Simulation summary

## monoclinic InGaZnO4 (P2/m), Ga-on-Zn antisite adjacent to an In vacancy defect, Ga and Zn ordered in rows, charge -2, on the In site with 6 O at 2.15 to 2.21 Å, atom: O with 1 Ga at 1.82 Å and 2 In at 2.11 Å, 1.8 Å from the defect
PBEsol ΔSCF on r2SCAN geometries results
remark: such values missed their lab check
core-level O 1s binding-energy shift (relative to the same site in the perfect crystal): -0.88 eV
core-level O 1s binding-energy shift (relative to the mean over O's sites in the perfect crystal): -1.12 eV

## bare Ir(111), O atom (bonded to Mo) of intact adsorbed MoO2Cl2, coverage 0.98 per nm²
r2SCAN ΔSCF on r2SCAN+rVV10 geometries results
remark: not checked against measurements; partly dissociated, with a bond stretched by over 18%; at best metastable, as a reacted form is lower
core-level O 1s binding-energy shift (relative to O bonded to Mo in gaseous MoO2Cl2, after adding the adsorbate-free surface's work function): -3.35 eV
initial-state part of the O 1s shift (relative to O bonded to Mo in gaseous MoO2Cl2, after adding the adsorbate-free surface's work function): -0.48 eV
final-state (screening) part of the O 1s shift (relative to O bonded to Mo in gaseous MoO2Cl2, after adding the adsorbate-free surface's work function): -2.87 eV

## amorphous In-Ga-Zn-O (In:Ga:Zn = 5:1:3), O atom (of a hydroxyl; neighbours Ga at 1.96 Å (which has 4 O), In at 2.27 Å (6 O), In at 2.30 Å (6 O); H at 1.001 Å; 1.0 Å from the defect) at interstitial H (charge +1; as a hydroxyl; nearest metals Zn at 2.4 Å, In at 2.6 Å, Ga at 2.6 Å, In at 2.8 Å and In at 3.1 Å)
r2SCAN ΔSCF results
remark: a learned potential made the glass; without the cell's charged background, about 0.2 eV higher per unit of positive charge
core-level O 1s binding-energy shift (relative to its element's mean in the defect-free film): 1.65 eV

## OH-terminated m-HfO2(-111) (terminal OH: 2.3 nm⁻², bridging OH: 2.3 nm⁻²), O atom (in C4H10O3P; bonded to P, and to Hf of the surface; one of 2 alike) of reacted BuPO3H2 (split into C4H10O3P (on Hf) and H (on O)), surface coverage 0.76 nm⁻²
r2SCAN ΔSCF on r2SCAN+rVV10 geometries results
remark: not checked against measurements; other products may be lower
core-level O 1s binding-energy shift (relative to O bonded to P in gaseous BuPO3H2): -0.38 eV
initial-state part of the O 1s shift (relative to O bonded to P in gaseous BuPO3H2): 1.12 eV
final-state (screening) part of the O 1s shift (relative to O bonded to P in gaseous BuPO3H2): -1.50 eV

## Al2O3 layer on the (001) surface of silicon, O atom (bonded to 4 Al at 1.79 to 2.14 Å; 3.9 Å into the amorphous Al2O3 from the interface) in a stack
HSE06 ΔSCF results
remark: atoms' shifts narrowly missed their lab check; one small model of the interface
core-level O 1s binding-energy shift (relative to the mean line inside the amorphous Al2O3): -0.31 eV

## dried amorphous SiO2, with strained, exposed Si and 1.4 free OH per nm², O atom (in C7H5CoO2; bonded to C; accepting an H bond from O) of reacted CoCp(CO)2 (inserted into a surface Si-O bond), coverage 0.69 per nm²
r2SCAN ΔSCF on r2SCAN+rVV10 geometries results
remark: not checked against measurements; one small patch, and a learned potential made the glass; the surface is metastable, as it has a lower form; other products may be lower
core-level O 1s binding-energy shift (relative to O bonded to C in gaseous CoCp(CO)2): 0.54 eV
initial-state part of the O 1s shift (relative to O bonded to C in gaseous CoCp(CO)2): 1.29 eV
final-state (screening) part of the O 1s shift (relative to O bonded to C in gaseous CoCp(CO)2): -0.75 eV

## amorphous HfO2 on amorphous In2O3, O atom (bonded to 1 H at 0.99 Å and 2 Hf at 2.06 to 2.12 Å; bonded to the added H; 1.7 Å into the amorphous HfO2 from the interface) at an O vacancy with added 2 H (charge +4; 0.3 Å into the amorphous In2O3 from the interface) in a stack
r2SCAN ΔSCF on HSE06 geometries results
remark: atoms' shifts narrowly missed their lab check; one small model of the interface; includes a wider rearrangement of the stack; atoms move off their sites; the passivant doesn't stay bonded at the defect; includes this model's interface dipole
core-level O 1s binding-energy shift (relative to the mean line inside the amorphous In2O3 without the defect): 1.91 eV

## amorphous In-Ga-Zn-O (In:Ga:Zn = 1:3:2), O atom (neighbours Ga at 1.91 Å (which has 4 O), In at 2.14 Å (5 O), In at 2.14 Å (5 O), Zn at 2.43 Å (4 O); 2.69 Å from the defect) at an O vacancy holding one H (charge -1; as H on metal; the missing O was bonded to 1 In and 2 Ga; nearest metals Ga at 1.5 Å, Ga at 1.7 Å, In at 2.7 Å, Zn at 3.1 Å and In at 3.5 Å)
r2SCAN ΔSCF results
remark: not checked against measurements; a learned potential made the glass; metals trap two of the electrons, and in HSE06 such forms are almost never as stable as charge +1; without the cell's charged background, about 0.2 eV higher per unit of positive charge
core-level O 1s binding-energy shift (relative to its element's mean in the defect-free film): -0.63 eV

## Al2O3 on SiO2 (both amorphous), O atom (bonded to 1 Si at 1.73 Å and 2 Al at 1.83 to 1.85 Å; 4.2 Å from the defect's centre; 1.3 Å into the amorphous Al2O3 from the interface) at an O vacancy with added H (charge -1; 1.2 Å into the amorphous Al2O3 from the interface) in a stack
HSE06 ΔSCF results
remark: atoms' shifts narrowly missed their lab check; one small model of the interface; atoms move off their sites
core-level O 1s binding-energy shift (relative to the same atom without the defect): -0.97 eV

## antiferrodistortive SrTiO3, O vacancy defect adjacent to a Ti vacancy defect, charge -2, on the O site with 2 Ti at 1.96 Å and 4 Sr at 2.67 to 2.85 Å, atom: O with 1 Ti at 1.78 Å and 4 Sr at 2.57 to 2.74 Å, 2.1 Å from the defect
r2SCAN ΔSCF results
remark: such values missed their lab check
core-level O 1s binding-energy shift (relative to the same site in the perfect crystal): -0.49 eV
core-level O 1s binding-energy shift (relative to the mean over O's sites in the perfect crystal): -0.48 eV
initial-state part of the O 1s shift (relative to the same site in the perfect crystal): -0.50 eV
final-state (screening) part of the O 1s shift (relative to the same site in the perfect crystal): 0.01 eV

## bare (100)-oriented germanium surface with asymmetric dimers in a primitive (2×2) pattern, O atom (bonded to H and C, and to Ge of the surface) of intact adsorbed EtOH, surface coverage 0.78 nm⁻²
HSE06 ΔSCF on r2SCAN+rVV10 geometries results
remark: not checked against measurements
core-level O 1s binding-energy shift (relative to O bonded to H and C in gaseous EtOH): 0.04 eV

## interface model of monoclinic HfO2(001) on a-SiO2, O atom (bonded to 1 Si at 1.68 Å and 2 Hf at 2.20 to 2.23 Å; 4.1 Å from the defect's centre; at the interface) at an O vacancy with added 2 H (charge +4; 0.9 Å into the amorphous SiO2 from the interface) in a stack
HSE06 ΔSCF results
remark: atoms' shifts narrowly missed their lab check; one small model of the interface; includes a wider rearrangement of the stack; atoms move off their sites; the passivant doesn't stay bonded at the defect; the defect has rebonded away from its first site
core-level O 1s binding-energy shift (relative to the same atom without the defect): 3.25 eV

## SiO2/Si(001) (model 3), O atom (bonded to 2 Si at 1.62 Å with an angle of 152°; 2.0 Å from the defect's centre; 0.1 Å into the amorphous SiO2 from the interface) at a Si dangling bond (backed by two Si and one O) with added F (charge 0; 0.2 Å into the Si from the interface) in a stack
r2SCAN ΔSCF on HSE06 geometries results
remark: atoms' shifts narrowly missed their lab check; one small model of the interface
core-level O 1s binding-energy shift (relative to the mean line inside the amorphous SiO2 without the defect): -0.79 eV

## bare TiN (100) substrate, O atom (bonded to C and Si, and to Ti of the surface) of intact adsorbed SiMe3(OMe), surface coverage 0.86 nm⁻²
RPBE ΔSCF on r2SCAN+rVV10 geometries results
remark: not checked against measurements; the hole is probably overscreened in this small cell
core-level O 1s binding-energy shift (relative to O bonded to C and Si in gaseous SiMe3(OMe), after adding the adsorbate-free surface's work function): -0.95 eV

## amorphous In-Ga-Zn-O (In:Ga:Zn = 2:1:1), O atom (neighbours In at 2.05 Å (which has 4 O), Zn at 2.10 Å (5 O), In at 2.24 Å (6 O), In at 2.29 Å (6 O)), no defects, quench #3
LAK ΔSCF on r2SCAN geometries results
remark: not checked against measurements; a learned potential made the glass
core-level O 1s binding-energy shift (relative to its element's mean in the defect-free film): -0.15 eV

## pristine CoSi2(111) terminated by a complete Si–Co–Si triple layer, O atom (in C2CoNO3; bonded to N) of reacted Co(CO)3(NO) (split into C2CoNO3 (on Co and Si) and CO (on Co)), surface coverage 0.91 nm⁻²
PBEsol ΔSCF on r2SCAN+rVV10 geometries results
remark: not checked against measurements; other products may be lower
core-level O 1s binding-energy shift (relative to O bonded to N in gaseous Co(CO)3(NO), after adding the adsorbate-free surface's work function): -2.38 eV

## Al2O3/cation-terminated In0.5Ga0.5As(001), O atom (bonded to 2 Al at 1.78 to 1.90 Å and 1 In at 2.05 Å; 4.7 Å from the defect's centre; 1.4 Å into the amorphous Al2O3 from the interface) at an O vacancy (charge 0; 4.5 Å into the amorphous Al2O3 from the interface) in a stack
r2SCAN ΔSCF on HSE06 geometries results
remark: atoms' shifts narrowly missed their lab check; one small model of the interface; the alloy is an ordered stand-in
core-level O 1s binding-energy shift (relative to the mean line inside the amorphous Al2O3 without the defect): -0.62 eV

## amorphous Al2O3 on amorphous In3GaZn2O8, O atom (bonded to 2 Al at 1.75 to 1.77 Å and 1 Ga at 2.17 Å; 4.9 Å from the defect's centre; 1.8 Å into the amorphous Al2O3 from the interface) at an O vacancy (charge 0; 2.8 Å into the amorphous In3GaZn2O8 from the interface) in a stack
PBEsol ΔSCF on HSE06 geometries results
remark: atoms' shifts narrowly missed their lab check; one small model of the interface; includes a wider rearrangement of the stack; includes this model's interface dipole
core-level O 1s binding-energy shift (relative to the mean line inside the amorphous In3GaZn2O8 without the defect): 0.78 eV
initial-state part of the O 1s shift (relative to the mean line inside the amorphous In3GaZn2O8 without the defect): -0.22 eV
final-state (screening) part of the O 1s shift (relative to the mean line inside the amorphous In3GaZn2O8 without the defect): 1.00 eV

## amorphous In-Ga-Zn-O (In:Ga:Zn = 4:2:3), O atom (neighbours Ga at 1.81 Å (which has 4 O), Zn at 2.05 Å (4 O), In at 2.14 Å (6 O)), no defects, quench #4
LAK ΔSCF on r2SCAN geometries results
remark: not checked against measurements; a learned potential made the glass
core-level O 1s binding-energy shift (relative to its element's mean in the defect-free film): -0.21 eV

## Si(100)-(2×1), with one H on each dimer atom, O atom (in C4H9O; bonded to C, and to Si of the surface) of reacted butanal (turned into C4H9O (with H from the slab, on Si)), coverage 0.85 per nm²
PBEsol ΔSCF on r2SCAN+rVV10 geometries results
remark: not checked against measurements; other products may be lower
core-level O 1s binding-energy shift (relative to O bonded to C in gaseous butanal): -2.05 eV

## clean p(2×2)-reconstructed Si0.5Ge0.5(100) surface with asymmetric dimers, O atom (bonded to C, and to Si of the surface) of intact adsorbed hexafluoroacetylacetone (enol), surface coverage 0.82 nm⁻²
HSE06 ΔSCF on r2SCAN+rVV10 geometries results
remark: not checked against measurements; one random arrangement of the alloy
core-level O 1s binding-energy shift (relative to O bonded to C in gaseous Hhfac): -1.66 eV

## amorphous In-Ga-Zn oxide (In:Ga:Zn = 1:1:2), O atom (neighbours Ga at 1.82 Å (which has 4 O), Zn at 1.93 Å (4 O), In at 2.04 Å (5 O)), defect-free, quenched sample 5
LAK ΔSCF on r2SCAN geometries results
remark: not checked against measurements; a learned potential made the glass
core-level O 1s binding-energy shift (relative to its element's mean in the defect-free film): -0.45 eV

## clean (0001)-oriented α-Al2O3 surface, O atom (bonded to H and C; donating an H bond to O) of intact adsorbed hexafluoroacetylacetone (enol), surface coverage 0.73 nm⁻²
r2SCAN ΔSCF on r2SCAN+rVV10 geometries results
remark: not checked against measurements; at best metastable, as a reacted form is lower; a bond of the surface opens
core-level O 1s binding-energy shift (relative to O bonded to H and C in gaseous Hhfac): -1.70 eV
initial-state part of the O 1s shift (relative to O bonded to H and C in gaseous Hhfac): -0.95 eV
final-state (screening) part of the O 1s shift (relative to O bonded to H and C in gaseous Hhfac): -0.75 eV

## SiO2 on Si0.75Ge0.25(110) strained to Si, O atom (bonded to 2 Si at 1.63 to 1.67 Å with an angle of 127°; 3.2 Å from the defect's centre; 0.9 Å into the amorphous SiO2 from the interface) at a Si dangling bond (backed by two Si and one Ge) (charge 0; spin moment 1 μB; 0.9 Å into the Si0.75Ge0.25 from the interface) in a stack
r2SCAN ΔSCF on HSE06 geometries results
remark: atoms' shifts narrowly missed their lab check; one small model of the interface; the mean of any spin-split line
core-level O 1s binding-energy shift (relative to the same atom without the defect): -0.01 eV